Calculated properties

Al$_{2}$Te$_{3}$ (aluminium telluride) (P3$_{1}$) by HSE06 => total magnetic moment per atom 0.00 μB per atom
KFe2As2 (I4/mmm) by r2SCAN => total magnetic moment per atom 0.00 μB per atom
CdGa$_{18}$P$_{18}$S (P1) by r2SCANh => calculated bandgap energy 2.27 eV
NiAl$_{2}$GeO$_{6}$ (R3), temperature: 300 by Boltzmann equation in PET-OMat, on a structure that the potential relaxed and DFT didn't => κ$_{C}$/(κ$_{P}$ + κ$_{C}$) at 300 K (phonon BTE, ML potential) 2.90 %, 4-phonon scattering normalised by total scattering for heat-transporting modes at 300 K (phonon Boltzmann equation, MLFF) 2.3 %, MFP below which phonons contribute 50% of κ$_{lat}$ at 300 K (ML potential, BTE) 50.7 nm, a-axis lattice thermal conductivity at 300 K (BTE, machine-learned potential) 14.14 W m-1 K-1, phononic thermal conductivity κ$_{ph}$ parallel to the crystallographic b axis at 300 K from the BTE with a machine learning potential (MLP) 14.14 W m-1 K-1, MLIP-based BTE lattice thermal conductivity along c at 300 K 13.05 W m-1 K-1
TbScGeSiH$_{2}$ (Amm2) by r2SCAN (remark: 4f moments left out) => total magnetic moment per atom 0.00 μB per atom
In8Sn2O15 (C2/c), wavelength: 633, thickness: 10 by r2SCAN, from the optical spectrum => Drude plasma frequency 3.20 eV
PbLaY$_{3}$Ge$_{3}$O$_{13}$ (P6$_{3}$) by HSE06 => calculated direct gap E$_{g}$^dir 5.52 eV, calculated band-gap energy (incl. SOC) 5.05 eV
LiBa$_{2}$GaP$_{2}$H$_{2}$ (P-4m2), (113) face by r2SCAN (remark: may be polar) => surface energy σ 0.71 J m-2